Relaxed structures from a DFT study of atomic N adsorbed on Rh(111) precovered with 1.9 (EtCp) per nm²

They can include metastable forms and reference structures, such as a clean host or a free molecule. Learned potentials proposed many of the starting structures, and made any amorphous part.

A slab (C21H27NRh100), relaxed in rev-vdW-DF2 with the first 50 atoms held:
149
Lattice="13.4753 0 0 -6.7377 11.67 0 0 0 25" pbc="T T F"
Rh 0 1.556 6
Rh 2.695 1.556 6
Rh 5.39 1.556 6
Rh 8.085 1.556 6
Rh 10.78 1.556 6
Rh -1.347 3.89 6
Rh 1.348 3.89 6
Rh 4.043 3.89 6
Rh 6.738 3.89 6
Rh 9.433 3.89 6
Rh -2.695 6.224 6
Rh 0 6.224 6
Rh 2.695 6.224 6
Rh 5.39 6.224 6
Rh 8.085 6.224 6
Rh -4.043 8.558 6
Rh -1.347 8.558 6
Rh 1.348 8.558 6
Rh 4.043 8.558 6
Rh 6.738 8.558 6
Rh -5.39 10.892 6
Rh -2.695 10.892 6
Rh 0 10.892 6
Rh 2.695 10.892 6
Rh 5.39 10.892 6
Rh 1.348 0.778 8.2
Rh 4.043 0.778 8.2
Rh 6.738 0.778 8.2
Rh 9.433 0.778 8.2
Rh 12.128 0.778 8.2
Rh 0 3.112 8.2
Rh 2.695 3.112 8.2
Rh 5.39 3.112 8.2
Rh 8.085 3.112 8.2
Rh 10.78 3.112 8.2
Rh -1.347 5.446 8.2
Rh 1.348 5.446 8.2
Rh 4.043 5.446 8.2
Rh 6.738 5.446 8.2
Rh 9.433 5.446 8.2
Rh -2.695 7.78 8.2
Rh 0 7.78 8.2
Rh 2.695 7.78 8.2
Rh 5.39 7.78 8.2
Rh 8.085 7.78 8.2
Rh -4.043 10.114 8.2
Rh -1.347 10.114 8.2
Rh 1.348 10.114 8.2
Rh 4.043 10.114 8.2
Rh 6.738 10.114 8.2
Rh 8.078 0.007 10.344
Rh 5.385 9.329 10.325
Rh -1.338 2.333 10.356
Rh 1.356 2.336 10.363
Rh 4.034 2.332 10.361
Rh 6.732 2.344 10.361
Rh 9.433 2.357 10.375
Rh 0.001 4.676 10.366
Rh 2.697 4.69 10.383
Rh 5.397 4.663 10.354
Rh 8.089 4.671 10.374
Rh 10.768 4.667 10.367
Rh -1.348 6.998 10.367
Rh 1.352 7.001 10.375
Rh 4.041 6.994 10.389
Rh 6.735 7.001 10.381
Rh 9.42 7.006 10.38
Rh -5.396 9.348 10.376
Rh -2.693 9.342 10.38
Rh 0.009 9.329 10.36
Rh 2.691 9.326 10.382
Rh -6.727 11.653 10.379
Rh -4.036 11.668 10.372
Rh -1.367 11.661 10.38
Rh 4.041 11.658 10.361
Rh 8.085 1.538 12.503
Rh -0.02 1.577 12.516
Rh 5.411 1.574 12.509
Rh 10.792 1.556 12.526
Rh -1.344 3.883 12.514
Rh 1.345 3.872 12.507
Rh 4.05 3.883 12.516
Rh -2.67 6.229 12.506
Rh 5.375 6.175 12.502
Rh -4.029 8.554 12.51
Rh -1.356 8.571 12.503
Rh 0.008 10.9 12.508
Rh 2.652 10.935 12.511
Rh 2.711 1.578 12.611
Rh 6.739 3.873 12.614
Rh -0.009 6.198 12.609
Rh 6.775 8.536 12.585
Rh 4.027 8.553 12.578
Rh 5.377 10.951 12.595
Rh 9.442 3.875 12.738
Rh 8.085 6.239 12.693
Rh 1.338 8.574 12.678
Rh -5.359 10.92 12.669
Rh 2.7 6.211 12.773
Rh -2.662 10.91 12.761
N 5.411 9.351 13.628
C 2.686 0.988 14.639
C 7.249 4.192 14.642
C 0.477 6.482 14.641
C 1.49 0.122 14.672
C 7.398 5.663 14.685
C 8.798 5.99 14.723
C 0.557 7.954 14.667
C 1.937 8.353 14.729
C -4.828 10.419 14.718
C 3.865 0.087 14.784
C 8.623 3.626 14.77
C 9.557 4.723 14.754
C 1.873 5.982 14.798
C 2.752 7.122 14.778
C -3.353 10.399 14.772
H 8.31 1.504 14.904
H 10.844 1.813 14.859
H 4.097 4.129 14.891
H -0.115 10.876 14.895
H 0.516 0.476 15.016
H 5.509 1.458 14.978
H 6.605 6.322 15.045
H -0.276 8.575 14.995
H 1.596 3.873 15.081
H 9.209 6.921 15.117
H 2.298 9.303 15.127
H -5.444 9.598 15.087
H 2.678 1.923 15.208
H 6.441 3.725 15.22
H 10.571 4.667 15.153
H -0.326 5.979 15.195
H 3.762 7.127 15.191
H -2.806 9.549 15.185
C 5.075 0.596 15.532
C 8.811 2.311 15.485
C 2.115 4.716 15.583
C 10.245 1.902 15.79
C 3.573 4.362 15.842
C -0.573 11.25 15.834
H 10.275 0.923 16.29
H 4.115 5.191 16.324
H 6.968 0.033 16.434
H 8.24 2.381 16.434
H 10.752 2.637 16.436
H -0.965 10.386 16.394
H 4.699 1.022 16.485
H 3.657 3.483 16.497
H 1.596 4.847 16.554

A slab (C21H27NRh100), relaxed in rev-vdW-DF2 with the first 50 atoms held:
149
Lattice="13.4753 0 0 -6.7377 11.67 0 0 0 25" pbc="T T F"
Rh 0 1.556 6
Rh 2.695 1.556 6
Rh 5.39 1.556 6
Rh 8.085 1.556 6
Rh 10.78 1.556 6
Rh -1.347 3.89 6
Rh 1.348 3.89 6
Rh 4.043 3.89 6
Rh 6.738 3.89 6
Rh 9.433 3.89 6
Rh -2.695 6.224 6
Rh 0 6.224 6
Rh 2.695 6.224 6
Rh 5.39 6.224 6
Rh 8.085 6.224 6
Rh -4.043 8.558 6
Rh -1.347 8.558 6
Rh 1.348 8.558 6
Rh 4.043 8.558 6
Rh 6.738 8.558 6
Rh -5.39 10.892 6
Rh -2.695 10.892 6
Rh 0 10.892 6
Rh 2.695 10.892 6
Rh 5.39 10.892 6
Rh 1.348 0.778 8.2
Rh 4.043 0.778 8.2
Rh 6.738 0.778 8.2
Rh 9.433 0.778 8.2
Rh 12.128 0.778 8.2
Rh 0 3.112 8.2
Rh 2.695 3.112 8.2
Rh 5.39 3.112 8.2
Rh 8.085 3.112 8.2
Rh 10.78 3.112 8.2
Rh -1.347 5.446 8.2
Rh 1.348 5.446 8.2
Rh 4.043 5.446 8.2
Rh 6.738 5.446 8.2
Rh 9.433 5.446 8.2
Rh -2.695 7.78 8.2
Rh 0 7.78 8.2
Rh 2.695 7.78 8.2
Rh 5.39 7.78 8.2
Rh 8.085 7.78 8.2
Rh -4.043 10.114 8.2
Rh -1.347 10.114 8.2
Rh 1.348 10.114 8.2
Rh 4.043 10.114 8.2
Rh 6.738 10.114 8.2
Rh 2.704 0.001 10.343
Rh 4.043 2.333 10.342
Rh 5.393 9.336 10.327
Rh -0.006 0.012 10.392
Rh 8.077 0.003 10.359
Rh -1.345 2.341 10.369
Rh 1.331 2.341 10.379
Rh 9.437 2.345 10.37
Rh 6.742 2.358 10.376
Rh 0.001 4.669 10.376
Rh 2.677 4.666 10.382
Rh 5.401 4.66 10.361
Rh 8.089 4.669 10.377
Rh 10.779 4.668 10.381
Rh -1.351 7.007 10.38
Rh 1.347 7.014 10.367
Rh 4.053 6.997 10.365
Rh 6.743 6.995 10.381
Rh 9.426 6.993 10.369
Rh -2.675 9.317 10.376
Rh 0 9.332 10.377
Rh 2.697 9.332 10.38
Rh 8.08 9.341 10.361
Rh -1.331 11.666 10.359
Rh 4.039 11.663 10.363
Rh 2.724 1.546 12.498
Rh 8.075 1.536 12.505
Rh 10.758 1.538 12.523
Rh 5.378 1.552 12.516
Rh 4.04 3.873 12.506
Rh -2.681 6.238 12.506
Rh 0 6.225 12.5
Rh 2.715 6.217 12.524
Rh 5.368 6.179 12.503
Rh -4.048 8.57 12.526
Rh -5.344 10.914 12.499
Rh -2.707 10.905 12.501
Rh 2.677 10.924 12.505
Rh -1.35 3.897 12.581
Rh 9.422 3.861 12.603
Rh 4.009 8.522 12.604
Rh 6.786 8.547 12.595
Rh -0.013 10.903 12.607
Rh 5.387 10.929 12.611
Rh -0.004 1.535 12.724
Rh 1.371 3.891 12.712
Rh 8.094 6.236 12.68
Rh 1.366 8.551 12.684
Rh 6.721 3.87 12.756
Rh -1.363 8.564 12.765
N 5.393 9.325 13.637
C -0.865 3.671 14.627
C 8.9 4.129 14.636
C 0.034 10.319 14.635
C -0.746 2.202 14.706
C 1.431 3.078 14.736
C 0.521 4.188 14.695
C 8.84 5.603 14.67
C 7.465 6.021 14.723
C 0.82 8.084 14.727
C 1.234 9.458 14.674
C 0.641 1.82 14.78
C 7.494 3.648 14.78
C 6.631 4.804 14.753
C -0.658 8.057 14.771
C -1.141 9.415 14.783
H 5.236 1.824 14.887
H -3.909 8.574 14.85
H 9.678 6.213 15.009
H 2.205 9.818 15.021
H -2.747 10.817 14.992
H 2.122 0.306 15.11
H 7.748 1.541 15.082
H 11.916 1.566 15.065
H 2.444 3.131 15.142
H 5.615 4.817 15.15
H 0.754 5.181 15.082
H 7.115 6.975 15.12
H 1.44 7.278 15.123
H 9.679 3.608 15.207
H -1.662 4.186 15.175
H -1.204 7.209 15.192
H 0.038 11.256 15.201
H -6.283 11.43 15.338
C 1.14 0.605 15.52
C -2.347 9.931 15.531
C 7.232 2.391 15.575
C 5.77 2.05 15.834
C -3.469 8.942 15.802
H 5.24 2.883 16.321
H -3.115 8.069 16.374
H -4.282 9.416 16.371
H 5.681 1.169 16.487
H 7.749 2.525 16.548
H -1.97 10.324 16.498
C 1.268 0.869 17.028
H 1.981 1.683 17.232
H 0.298 1.154 17.462
H -5.113 11.64 17.551

A slab (C21H27NRh100), relaxed in rev-vdW-DF2 with the first 50 atoms held:
149
Lattice="13.4753 0 0 -6.7377 11.67 0 0 0 25" pbc="T T F"
Rh 0 1.556 6
Rh 2.695 1.556 6
Rh 5.39 1.556 6
Rh 8.085 1.556 6
Rh 10.78 1.556 6
Rh -1.347 3.89 6
Rh 1.348 3.89 6
Rh 4.043 3.89 6
Rh 6.738 3.89 6
Rh 9.433 3.89 6
Rh -2.695 6.224 6
Rh 0 6.224 6
Rh 2.695 6.224 6
Rh 5.39 6.224 6
Rh 8.085 6.224 6
Rh -4.043 8.558 6
Rh -1.347 8.558 6
Rh 1.348 8.558 6
Rh 4.043 8.558 6
Rh 6.738 8.558 6
Rh -5.39 10.892 6
Rh -2.695 10.892 6
Rh 0 10.892 6
Rh 2.695 10.892 6
Rh 5.39 10.892 6
Rh 1.348 0.778 8.2
Rh 4.043 0.778 8.2
Rh 6.738 0.778 8.2
Rh 9.433 0.778 8.2
Rh 12.128 0.778 8.2
Rh 0 3.112 8.2
Rh 2.695 3.112 8.2
Rh 5.39 3.112 8.2
Rh 8.085 3.112 8.2
Rh 10.78 3.112 8.2
Rh -1.347 5.446 8.2
Rh 1.348 5.446 8.2
Rh 4.043 5.446 8.2
Rh 6.738 5.446 8.2
Rh 9.433 5.446 8.2
Rh -2.695 7.78 8.2
Rh 0 7.78 8.2
Rh 2.695 7.78 8.2
Rh 5.39 7.78 8.2
Rh 8.085 7.78 8.2
Rh -4.043 10.114 8.2
Rh -1.347 10.114 8.2
Rh 1.348 10.114 8.2
Rh 4.043 10.114 8.2
Rh 6.738 10.114 8.2
Rh 10.782 0 10.325
Rh -0.002 0.011 10.36
Rh -1.349 2.347 10.39
Rh 1.353 2.343 10.362
Rh 4.053 2.332 10.361
Rh 6.727 2.338 10.36
Rh 9.427 2.325 10.36
Rh -2.684 4.661 10.37
Rh -0.004 4.669 10.376
Rh 2.687 4.662 10.36
Rh 5.388 4.689 10.381
Rh 8.088 4.677 10.369
Rh -1.339 7.003 10.374
Rh 1.337 7 10.373
Rh 4.049 6.986 10.367
Rh 6.737 7.001 10.375
Rh 9.433 6.998 10.371
Rh -2.701 9.344 10.377
Rh -0.001 9.348 10.365
Rh 2.705 9.332 10.363
Rh 5.394 9.33 10.379
Rh 8.075 9.332 10.365
Rh -4.025 11.657 10.379
Rh -1.35 11.667 10.377
Rh 1.346 11.667 10.38
Rh 0.034 1.563 12.504
Rh 2.683 1.571 12.505
Rh 8.064 1.594 12.505
Rh 4.03 3.884 12.518
Rh 6.73 3.872 12.509
Rh 9.425 3.882 12.527
Rh -2.72 6.233 12.507
Rh 2.704 6.223 12.502
Rh -1.355 8.548 12.501
Rh 4.019 8.517 12.501
Rh -4.031 8.568 12.507
Rh 1.358 8.56 12.518
Rh -5.397 10.899 12.524
Rh 5.379 1.567 12.612
Rh 10.766 1.602 12.599
Rh 1.349 3.885 12.614
Rh 8.086 6.201 12.605
Rh 2.652 10.856 12.597
Rh 5.436 10.877 12.587
Rh 0.004 6.245 12.679
Rh 6.745 8.568 12.68
Rh 0.01 10.886 12.683
Rh -1.358 3.884 12.762
Rh 5.381 6.204 12.764
Rh -2.717 10.9 12.759
N 4.041 11.656 13.616
C 5.426 0.965 14.638
C 0.851 4.213 14.645
C 7.584 6.485 14.637
C 6.616 0.088 14.679
C 0.72 5.687 14.669
C -0.676 6.032 14.716
C 7.497 7.957 14.67
C 6.115 8.35 14.725
C -0.555 10.388 14.724
C 4.239 0.075 14.78
C -0.527 3.667 14.796
C -1.447 4.775 14.768
C 6.189 5.978 14.784
C 5.304 7.118 14.762
C -2.031 10.381 14.766
H -0.458 1.508 14.891
H 3.972 4.124 14.884
H -5.262 10.882 14.886
H 7.589 0.434 15.033
H 2.605 1.459 14.968
H 1.524 6.339 15.017
H 8.326 8.579 15.007
H 6.476 3.872 15.075
H -1.074 6.971 15.105
H 5.75 9.3 15.119
H 0.047 9.563 15.108
H 5.442 1.899 15.208
H 1.658 3.745 15.222
H -2.459 4.735 15.175
H 8.384 5.983 15.197
H 4.292 7.115 15.17
H -2.588 9.537 15.178
H 10.568 2.249 15.284
C 3.03 0.595 15.524
C -0.745 2.367 15.536
C 5.952 4.714 15.574
C 4.497 4.354 15.835
C -4.807 11.26 15.826
C 11.322 2.158 16.082
H 3.954 5.178 16.324
H 1.125 0.054 16.413
H -0.019 2.352 16.373
H -4.426 10.397 16.393
H 3.407 1.019 16.477
H 11.219 1.151 16.512
H 4.418 3.47 16.485
H 6.473 4.85 16.544
H 11.089 2.895 16.866

A slab (C21H27NRh100), relaxed in rev-vdW-DF2 with the first 50 atoms held:
149
Lattice="13.4753 0 0 -6.7377 11.67 0 0 0 25" pbc="T T F"
Rh 0 1.556 6
Rh 2.695 1.556 6
Rh 5.39 1.556 6
Rh 8.085 1.556 6
Rh 10.78 1.556 6
Rh -1.347 3.89 6
Rh 1.348 3.89 6
Rh 4.043 3.89 6
Rh 6.738 3.89 6
Rh 9.433 3.89 6
Rh -2.695 6.224 6
Rh 0 6.224 6
Rh 2.695 6.224 6
Rh 5.39 6.224 6
Rh 8.085 6.224 6
Rh -4.043 8.558 6
Rh -1.347 8.558 6
Rh 1.348 8.558 6
Rh 4.043 8.558 6
Rh 6.738 8.558 6
Rh -5.39 10.892 6
Rh -2.695 10.892 6
Rh 0 10.892 6
Rh 2.695 10.892 6
Rh 5.39 10.892 6
Rh 1.348 0.778 8.2
Rh 4.043 0.778 8.2
Rh 6.738 0.778 8.2
Rh 9.433 0.778 8.2
Rh 12.128 0.778 8.2
Rh 0 3.112 8.2
Rh 2.695 3.112 8.2
Rh 5.39 3.112 8.2
Rh 8.085 3.112 8.2
Rh 10.78 3.112 8.2
Rh -1.347 5.446 8.2
Rh 1.348 5.446 8.2
Rh 4.043 5.446 8.2
Rh 6.738 5.446 8.2
Rh 9.433 5.446 8.2
Rh -2.695 7.78 8.2
Rh 0 7.78 8.2
Rh 2.695 7.78 8.2
Rh 5.39 7.78 8.2
Rh 8.085 7.78 8.2
Rh -4.043 10.114 8.2
Rh -1.347 10.114 8.2
Rh 1.348 10.114 8.2
Rh 4.043 10.114 8.2
Rh 6.738 10.114 8.2
Rh 8.081 0.008 10.345
Rh 5.388 9.33 10.323
Rh 2.7 -0.001 10.374
Rh -1.339 2.333 10.351
Rh 1.356 2.334 10.362
Rh 4.036 2.331 10.361
Rh 6.731 2.343 10.364
Rh 9.432 2.358 10.376
Rh -0.003 4.686 10.379
Rh 2.696 4.678 10.366
Rh 5.396 4.664 10.356
Rh 8.087 4.671 10.376
Rh 10.766 4.666 10.365
Rh -1.344 6.993 10.373
Rh 1.349 7.003 10.377
Rh 4.045 6.998 10.38
Rh 6.737 7.003 10.385
Rh 9.42 7.006 10.38
Rh -2.692 9.34 10.379
Rh 0.01 9.326 10.362
Rh 2.693 9.329 10.384
Rh -5.397 9.35 10.38
Rh -6.722 11.65 10.383
Rh -1.358 11.662 10.372
Rh 4.043 11.659 10.361
Rh 8.082 1.535 12.506
Rh -0.017 1.577 12.51
Rh 5.412 1.572 12.511
Rh 10.789 1.556 12.524
Rh -1.357 3.88 12.51
Rh 1.348 3.871 12.502
Rh 4.042 3.888 12.518
Rh -2.681 6.221 12.501
Rh 5.369 6.178 12.507
Rh -4.036 8.553 12.51
Rh -1.353 8.562 12.498
Rh 0.012 10.903 12.504
Rh 2.653 10.933 12.516
Rh 2.705 1.584 12.614
Rh 6.732 3.87 12.612
Rh 2.7 6.214 12.631
Rh 6.777 8.543 12.591
Rh 4.025 8.55 12.584
Rh 5.377 10.95 12.587
Rh 9.436 3.873 12.749
Rh -0.011 6.201 12.728
Rh 8.081 6.238 12.693
Rh 1.35 8.575 12.699
Rh -5.354 10.933 12.733
Rh -2.661 10.898 12.69
N 5.406 9.35 13.63
C 2.761 0.999 14.646
C 7.234 4.183 14.642
C 3.952 0.121 14.685
C 7.374 5.654 14.683
C 0.775 5.956 14.748
C 8.771 5.99 14.728
C 2.146 6.531 14.657
C -0.167 7.049 14.734
C 1.985 8.001 14.712
C 0.584 8.319 14.727
C -3.217 10.419 14.73
C 1.577 0.105 14.761
C 8.61 3.624 14.779
C 9.537 4.727 14.763
C -4.693 10.413 14.753
H 10.824 1.801 14.855
H 4.924 0.471 15.04
H -0.026 1.516 15.025
H 8.293 1.502 14.96
H 1.199 3.87 15.048
H 6.574 6.309 15.035
H 9.173 6.924 15.125
H -1.182 6.977 15.136
H 2.768 8.661 15.089
H 0.168 9.252 15.113
H -2.623 9.593 15.126
H 2.779 1.943 15.205
H 6.417 3.708 15.201
H -0.504 4.3 15.239
H 10.548 4.678 15.172
H 2.961 6.059 15.223
H -5.272 9.577 15.152
H 6.253 11.497 15.29
C 0.322 0.557 15.463
C 8.808 2.319 15.513
C 0.522 4.649 15.456
C 10.247 1.915 15.797
H 10.285 0.948 16.321
H 10.77 2.664 16.414
H 8.258 2.411 16.472
C 0.555 0.735 16.971
C 0.729 4.777 16.973
H 1.35 1.469 17.173
H 1.763 5.068 17.21
H 0.059 5.543 17.394
H -5.885 11.451 17.434
H -0.364 1.083 17.465
H 0.518 3.823 17.477

A slab (C21H27Rh100), relaxed in rev-vdW-DF2 with the first 50 atoms held:
148
Lattice="13.4753 0 0 -6.7377 11.67 0 0 0 25" pbc="T T F"
Rh 0 1.556 6
Rh 2.695 1.556 6
Rh 5.39 1.556 6
Rh 8.085 1.556 6
Rh 10.78 1.556 6
Rh -1.347 3.89 6
Rh 1.348 3.89 6
Rh 4.043 3.89 6
Rh 6.738 3.89 6
Rh 9.433 3.89 6
Rh -2.695 6.224 6
Rh 0 6.224 6
Rh 2.695 6.224 6
Rh 5.39 6.224 6
Rh 8.085 6.224 6
Rh -4.043 8.558 6
Rh -1.347 8.558 6
Rh 1.348 8.558 6
Rh 4.043 8.558 6
Rh 6.738 8.558 6
Rh -5.39 10.892 6
Rh -2.695 10.892 6
Rh 0 10.892 6
Rh 2.695 10.892 6
Rh 5.39 10.892 6
Rh 1.348 0.778 8.2
Rh 4.043 0.778 8.2
Rh 6.738 0.778 8.2
Rh 9.433 0.778 8.2
Rh 12.128 0.778 8.2
Rh 0 3.112 8.2
Rh 2.695 3.112 8.2
Rh 5.39 3.112 8.2
Rh 8.085 3.112 8.2
Rh 10.78 3.112 8.2
Rh -1.347 5.446 8.2
Rh 1.348 5.446 8.2
Rh 4.043 5.446 8.2
Rh 6.738 5.446 8.2
Rh 9.433 5.446 8.2
Rh -2.695 7.78 8.2
Rh 0 7.78 8.2
Rh 2.695 7.78 8.2
Rh 5.39 7.78 8.2
Rh 8.085 7.78 8.2
Rh -4.043 10.114 8.2
Rh -1.347 10.114 8.2
Rh 1.348 10.114 8.2
Rh 4.043 10.114 8.2
Rh 6.738 10.114 8.2
Rh 8.08 0.005 10.35
Rh 10.78 0 10.352
Rh -1.338 2.336 10.354
Rh 1.358 2.336 10.364
Rh 4.036 2.333 10.366
Rh 6.732 2.342 10.366
Rh 9.432 2.356 10.376
Rh 0.001 4.676 10.368
Rh 2.697 4.687 10.384
Rh 5.397 4.664 10.362
Rh 8.088 4.669 10.376
Rh 10.769 4.667 10.369
Rh -1.348 6.996 10.369
Rh 1.35 6.999 10.375
Rh 4.037 6.99 10.379
Rh 6.751 6.996 10.372
Rh 9.425 7.005 10.38
Rh -5.386 9.346 10.364
Rh -2.691 9.343 10.379
Rh 0.008 9.329 10.361
Rh 2.681 9.323 10.368
Rh 5.385 9.326 10.354
Rh -6.723 11.662 10.368
Rh -4.038 11.667 10.376
Rh -1.365 11.661 10.383
Rh 8.092 1.529 12.508
Rh 10.794 1.546 12.517
Rh -0.025 1.565 12.506
Rh 5.408 1.57 12.512
Rh -1.344 3.877 12.516
Rh 1.345 3.866 12.511
Rh 4.053 3.888 12.52
Rh -2.671 6.231 12.509
Rh 5.38 6.231 12.506
Rh -4.041 8.552 12.505
Rh -1.357 8.57 12.504
Rh 4.066 8.576 12.509
Rh 6.721 8.566 12.512
Rh 0.014 10.899 12.513
Rh 2.701 10.908 12.515
Rh 5.373 10.884 12.518
Rh 2.697 1.566 12.613
Rh 6.737 3.877 12.614
Rh -0.005 6.2 12.613
Rh 9.442 3.872 12.738
Rh 8.082 6.243 12.688
Rh 1.344 8.576 12.669
Rh -5.413 10.887 12.679
Rh 2.705 6.215 12.756
Rh -2.676 10.903 12.754
C 2.647 0.959 14.637
C 7.251 4.192 14.641
C 0.509 6.501 14.638
C 1.458 0.082 14.674
C 7.396 5.664 14.68
C 8.795 5.995 14.717
C 0.597 7.973 14.661
C 1.98 8.365 14.71
C -4.847 10.382 14.715
C 3.834 0.069 14.779
C 8.626 3.631 14.77
C 9.557 4.73 14.752
C 1.905 5.994 14.783
C 2.79 7.131 14.753
C -3.37 10.376 14.76
H 8.32 1.508 14.912
H 10.853 1.825 14.863
H 4.114 4.127 14.865
H -0.135 10.885 14.891
H 0.486 0.43 15.032
H 5.465 1.455 14.979
H 6.6 6.319 15.042
H -0.229 8.597 15.002
H 1.61 3.89 15.077
H 9.204 6.927 15.113
H 2.347 9.315 15.104
H -5.447 9.555 15.099
H 2.631 1.893 15.209
H 6.444 3.723 15.219
H 10.571 4.678 15.152
H -0.29 6.003 15.203
H 3.803 7.13 15.157
H -2.814 9.531 15.171
C 5.039 0.587 15.53
C 8.819 2.318 15.489
C 2.142 4.729 15.572
C 10.255 1.915 15.794
C 3.598 4.361 15.821
C -0.599 11.251 15.831
H 10.287 0.939 16.298
H 4.15 5.183 16.303
H 6.936 0.041 16.432
H 8.249 2.391 16.438
H 10.759 2.654 16.437
H -0.983 10.382 16.386
H 4.658 1.005 16.484
H 3.677 3.477 16.471
H 1.631 4.869 16.547
